bixbyite In2O3, Bi on the In site (Bi_In), In site with C2 symmetry, charge state +2
functional: HSE06
distance from Bi to O (the 2 nearest O): 2.08 Å
stretching force constant between Bi and O (the 2 nearest O): 10.7 eV/Å²
distance from Bi to O (the 3rd to 4th nearest O): 2.12 Å
stretching force constant between Bi and O (the 3rd to 4th nearest O): 8.6 eV/Å²
distance from Bi to O (the 5th to 6th nearest O): 2.15 Å
stretching force constant between Bi and O (the 5th to 6th nearest O): 7.0 eV/Å²